Calculated properties

AlGaNAs (P1) by PET-OMAD-S (machine-learned potential) => E$_{form}$ -0.33 eV atom⁻¹
ZrSiC$_{2}$ (P3m1) by GGA-PBEsol => E$_{form}$ 0.00 eV atom⁻¹
Ru$_{3}$Co$_{2}$Al$_{5}$ (P2/m) by r²SCAN+rVV10 (remark: doubtful: it includes the strain energy of another functional's geometry) => E$_{form}$ -0.64 eV atom⁻¹
AuNiPdSn (P3m1) by r²SCAN (remark: doubtful: it includes the strain energy of another functional's geometry) => E$_{form}$ 0.19 eV atom⁻¹
Pt6Ge2Si (P-62m) by GGA-PBEsol (remark: doubtful: it includes the strain energy of another functional's geometry) => E$_{form}$ -0.49 eV atom⁻¹
GaB$_{2}$N$_{2}$As (P3m1) by LDA (remark: doubtful: it includes the strain energy of another functional's geometry) => E$_{form}$ -0.40 eV atom⁻¹
RbSn$_{2}$PCl$_{6}$ (P4/mmm) by GGA-PBEsol => E$_{form}$ -0.63 eV atom⁻¹
HfVO$_{4}$ (R$\bar{3}$m) by GGA-PBE (remark: doubtful: it includes the strain energy of another functional's geometry) => E$_{form}$ -2.70 eV atom⁻¹